Calculated properties

formula, symmetry, functional, formation energy [eV/atom]
C9H3F5O2, P-1, r²SCAN+rVV10, -0.71
Fe6RhPd, Cmmm, DFT (r2SCAN), -0.07
thallium lead mercury oxide Tl2PbHgO2, P2_1/m, r²SCAN+rVV10, -0.71
Sc3Ag2Zn4, C2/m, DFT (r2SCAN), -0.32
scandium copper silicide Sc2Cu2Si3, Cmcm, DFT (r2SCAN), -0.63
ytterbium lead phosphide YbPb2P2, R-3m, r²SCAN+rVV10, -0.66
rubidium silver selenide RbAgSe, P-6m2, r²SCAN+rVV10, -0.79
intermetallic Rh2TiAl, Fm-3m, DFT (r2SCAN), -1.06